Q: What does r2SCAN give for C on Si's site near the interface of SiO2 on 4H-SiC(1-100) (2.8 Å into the 4H-SiC from interface 1, at a site bonded to 4 C) (remark: one site in one model; one charge is only metastable; the same calculation in HSE06 missed its lab check)?
A: The thermodynamic transition level ε(0/-1) relative to the 4H-SiC valence band maximum is 2.91 eV.